tetragonal BaPtSi3 [I4mm] by linear response in r²SCAN => electron-phonon coupling constant λ 0.54; vs measured: electron–phonon coupling constant = 0.5 (BaNiSn3 type, by McMillan's formula, assuming mu* = 0.13)